Compound & System & Method & Remark & Mg 2p3/2 core-level binding energy (CLBE, from the surface's pre-adsorption vacuum level, aligned to one measured peak) [eV] \\
\hline
hydroxylated (001) face of anatase-phase TiO$_2$ bearing 4.7 terminal OH groups per square nanometer & Mg atom (in C5H5Mg; bonded to 5 C, and to 3 O of the surface) of the adsorbed product of the step O-H* + MgCp2 → O-Mg(C5H5)* + CpH, areal coverage of 0.78 per square nanometer & HSE06 ΔSCF on r2SCAN+rVV10 geometries & its lab check passed, but had no case like this; the real surface's full reconstruction is left out; its calibration, in a metal, may not carry over; the product may have lower forms & 55.64 \\
bare, unpassivated (100) MgO & surface Mg atom (bonded to 5 O, and to Si of the adsorbate; 0.1 Å above the adsorbate-free surface's top heavy atom) beside the adsorbed product of the step Si2Cl6 → SiCl3* + SiCl3* (SiCl3 = trichlorosilyl), areal coverage of 0.71 per square nanometer & r2SCAN ΔSCF on r2SCAN+rVV10 geometries & its lab check passed, but had no case like this; its calibration, in a metal, may not carry over; the product may have lower forms & 53.72 \\